Computed values

crystal, symmetry, case, theory, remark, result
Hf2InC MAX phase, P63/mmc, "neutral Hf vacancy, 32-atom cell, from the pure elements", GGA-PBEsol, -, formation energy E_f 5.55 eV
FeCoAl2, Fm-3m, "(110) surface, 10.0 Å film", GGA-PBEsol, -, calculated energy gap 0.00 eV
Al1 Ca1 F1 O4 Si1, C2/c, "Si-site Bi, 1 in 4", r²SCAN, -, net μ_spin per cell 1 μB; max. atomic spin moment ms 0.252 μB
strontium tin selenide Sr5SnSe6, C2/m, "(010) slab, 13.1 Å film", HSE, -, electron affinity (EA) 1.57 eV
ordered In1.5Al0.5O3, R-3, -, DD-r2SCANH, -, calculated largest energy gap near the Fermi level 4.198 eV; calculated occupied-unoccupied gap 4.198 eV
gold tin phosphide AuSn5P4, I4/mmm, "(110) slab, 11.1 Å film", r²SCAN, -, calculated energy gap 0.00 eV
La3AgAl3Ge2, P31m, "neutral Ge vacancy, 27-atom cell", rMS-RPBEl, -, DOS near EF (about ±0.4 eV) 0.493 states/eV per atom
Hf4S3Se3Te2, P3m1, -, TM, -, DOS near EF (about ±0.4 eV) 0.220 states/eV per atom
VHf2TaC4, R-3m, "(11-20) surface, 6.3 Å film", r²SCAN, -, mean nearest-neighbour distance 2.046 Å; slab thickness between the outermost nuclei 4.764 Å; closest atom–atom distance 1.906 Å
Ti-Ta-Ru-Al compound Ti2TaRu6Al3, P-3m1, "(10-10) slab, 3.7 Å film", HSE, -, DOS near EF (about ±0.2 eV) 0.419 states/eV per atom
Se2 Ta2 Te1, Pm, -, GGA-PBEsol, -, DOS near EF (about ±0.4 eV) 0.405 states/eV per atom
Bi1 C1 Hf2 (11-20), P63/mmc, 6.8 Å film, GGA-PBEsol, doubtful, DOS near EF (about ±0.2 eV) 0.565 states/eV per atom
chalcopyrite MgSiAs2, I-42d, "Si-site Fe, 1 in 8", r2SCAN+SOC, -, net μ_spin per cell 4.004 μB; max. atomic spin moment ms 3.331 μB; largest magnitude of the atomic orbital moment μL 0.061 μB
As1 Hg1 Sb1 Sr2, Cmc21, -, sX-LDA, -, calculated energy gap 0.24 eV
Pt-Pd-Ni compound PtPdNi2, R-3m, "(11-20) slab, 8.0 Å film", GGA-PBEsol, -, surface energy σ 2.26 J/m²
Sr-Ni-Ga compound SrNi4Ga2, I4/mcm, "(101) slab, 10.5 Å film", r²SCAN, -, work function φ 3.37 eV
Fe-Co compound Fe8Co, I4/mmm, -, GGA-PBEsol, -, lattice parameter a 8.385 Å; cell length c 2.800 Å; ρ_calc 8.531 g/cc; mean nearest-neighbour distance 2.417 Å; mean separation ⟨d⟩ between iron and its 8 closest neighbors 2.423 Å
Ba-Mg-Ag-In compound BaMgAg2In, I-4m2, "(100) slab, 6.8 Å film", DFT-LDA, -, work function φ 3.44 eV
Pt-Pd-Ag-Ga compound PtPdAgGa, P4mm, "Pt-site Zn, 25% Zn", PBEsol+DMFT, -, maximum long-time d-shell magnetic moment in the paramagnetic phase 0.016 μB; largest instantaneous d-electron local moment 0.676 μB
SrAu2Ag2, I4/mmm, -, DFT-LDA, -, DOS near EF (about ±0.4 eV) 0.342 states/eV per atom
Ba-Sr-Ca compound Ba3Sr2Ca, Cmmm, "(100) slab, 9.9 Å film", GGA-PBEsol, -, surface energy σ 0.40 J/m²
Cd2 Se1 Te2 Zn1, P3m1, "Te-site I (site 3 of 4), 1 in 16", GGA-PBEsol, -, energy of substitution 0.45 eV
scandium nitride Sc2N, R-3m, "neutral N vacancy (site 1 of 2), 24-atom cell", r2SCAN+rVV10, -, DOS near EF (about ±0.4 eV) 0.859 states/eV per atom
Pt2AuZn3, P4/mmm, "(110) surface, 8.0 Å film", r²SCAN, doubtful, DOS near EF (about ±0.2 eV) 0.326 states/eV per atom